Simulation summary

Q: What does r²SCAN give for Pt<sub>6</sub>Al (space group R-3, rhombohedral)?
A: The density is 18.63 g/cc, the average nearest-neighbour interatomic distance is 2.553 Å, the a is 11.55 Å, the lattice constant c is 2.772 Å and the average distance from the Pt site to its 14 nearest neighbors is 2.901 Å.

Task: estimate the AM05+U result for CaC2-II (space group C2/c).
Answer: calculated E<sub>gap</sub> 1.76 eV

Q: What does OFR2 give for Al<sub>3</sub>Ni<sub>4</sub> (space group I4/mmm, tetragonal) (remark: doubtful: it includes the strain energy of another functional's geometry)?
A: The formation energy from the elements is -0.40 eV atom⁻¹.

Q: What does HISS give for Y2IrPd3 (space group R-3m) (at 12 GPa)?
A: The density of states within about 0.2 eV of the Fermi energy is 0.532 states/eV per atom.

Task: estimate the PBEsol+DMFT result for ScFe<sub>2</sub>Ga<sub>4</sub> (space group I4/mmm, tetragonal) (under an applied pressure of 8 GPa).
Answer: largest paramagnetic-state d-shell local moment at long times 1.140 μB, largest instantaneous d-shell magnetic moment 2.002 μB and quasiparticle mass enhancement 2.806

Task: estimate the r2SCAN+D3(BJ) result for CB<sub>4</sub>Cl<sub>6</sub>O (space group R3m, rhombohedral) (remark: doubtful).
Answer: hole effective mass m<sub>h</sub>* harmonically averaged over directions 6.178 mₑ

Task: estimate the Stillinger-Weber (force field) result for HgZnSSe (space group R3m, rhombohedral) ((0001) in-plane biaxial strain of +3%).
Answer: cell volume per atom 24.6 A^3/atom

Q: What does SevenNet-l3i5 (machine-learned potential) give for ZrVSi (space group P-62m, hexagonal) (remark: doubtful: it relaxed to a cell whose proportions differ from the given one's by over 8%)?
A: The formation energy from the elements is -0.66 eV atom⁻¹.

In experiments on MgS (Fm-3m), the formation enthalpy is -346 kJ/mol (298.15 K).
Task: estimate the HSE06 result for NiAs-type MgS.
Answer: formation energy from the elements -1.54 eV atom⁻¹

Q: What does LDA give for Ti<sub>4</sub>NiGaN<sub>2</sub> (space group P-6m2, hexagonal) (remark: doubtful: it includes the strain energy of another functional's geometry)?
A: The formation energy from the elements is -1.33 eV atom⁻¹.

Q: What does r²SCAN give for Cu<sub>2</sub>TiSe<sub>2</sub>Te (space group Imm2, orthorhombic)?
A: The formation energy from the elements is -0.54 eV atom⁻¹.

Q: What does r²SCAN give for Ti<sub>3</sub>Ru<sub>2</sub>Fe (space group P4/mmm, tetragonal) (under an applied pressure of 3 GPa)?
A: The density of states within about 0.2 eV of the Fermi energy is 0.236 states/eV per atom.

Task: estimate the EAM (force field) result for Fe4CoPd2Ni (space group I4/mmm) (+1.2% biaxial strain in the (001) plane).
Answer: strain energy 1.160 meV atom⁻¹ and mean in-plane stress σ<sub>∥</sub> (positive = tensile) 1.163 GPa

Task: estimate the PBEsol result for MnCoNi<sub>2</sub>B<sub>4</sub> (space group Pm, monoclinic).
Answer: formation energy from the elements -0.42 eV atom⁻¹

Task: estimate the GAM result for Y<sub>5</sub>ScGa<sub>2</sub>O<sub>2</sub> (space group Amm2, orthorhombic).
Answer: density of states within about 0.2 eV of the Fermi energy 0.780 states/eV per atom

Q: What does LDA give for PbInAsSe (space group R3m, rhombohedral) (remark: doubtful: the gap is so narrow that the bands may be inverted)?
A: The m<sub>e</sub>* is 0.08 mₑ.

Task: estimate the AM05 result for Y<sub>5</sub>S<sub>6</sub> (space group C2/m, monoclinic).
Answer: calculated E<sub>gap</sub> 0.00 eV

Task: estimate the BEEF-vdW result for Rb<sub>2</sub>CdPbTe<sub>4</sub> (space group I-42m, tetragonal).
Answer: lowest optical-branch frequency at the BZ center (negative for an imaginary mode) 32.85 cm^-1

Task: estimate the HSE06 result for CaSeO<sub>3</sub> (space group P2<sub>1</sub>/c, monoclinic) ((010) in-plane biaxial strain of +1.5%).
Answer: calculated smallest direct gap 6.015 eV

Q: What does HSE06+D3 give for As<sub>2</sub>SO<sub>2</sub> (space group C2, monoclinic) ((001) in-plane biaxial strain of +1.5%)?
A: The calculated E<sub>gap</sub> is 3.61 eV.

Task: estimate the r²SCAN result for MnFe<sub>2</sub> (space group Cmcm, orthorhombic).
Answer: lowest optical-branch frequency at the BZ center (negative for an imaginary mode) 166.6 cm^-1

Q: What does EAM (force field) give for TaCo4Al3 (space group I4/mmm)?
A: The stiffness matrix element C11 is 149.8 GPa, the stiffness matrix element C12 is 20.51 GPa, the stiffness matrix element C13 is 99.48 GPa, the stiffness matrix element C33 is 151.5 GPa and the stiffness matrix element C44 is 49.10 GPa.

Q: What does PBEsol give for Mn<sub>5</sub>B<sub>2</sub>Ga (space group I4/mcm, tetragonal)?
A: The density of states within about 0.4 eV of the Fermi energy is 0.855 states/eV per atom, the electron spin polarization in an energy window around E<sub>F</sub> is 19.17 % and the largest single-site spin moment (m<sub>max</sub>) is 1.403 μB.

Task: estimate the HSE06 result for Zr6CBi (space group R-3).
Answer: density of states within about 0.2 eV of the Fermi energy 0.319 states/eV per atom, G<sub>VRH</sub> 61.85 GPa, aggregate Young's modulus Y (VRH) 156.9 GPa, stiffness matrix element C11 197.2 GPa, stiffness matrix element C12 65.97 GPa and stiffness matrix element C13 73.42 GPa